WC run on BC2V6 (R-3) (remark: doubtful: it includes the strain energy of another functional's geometry) finished: energy relative to the composition-weighted average of CV2 and BV2 in their P-3m1 forms = 4.133 meV/atom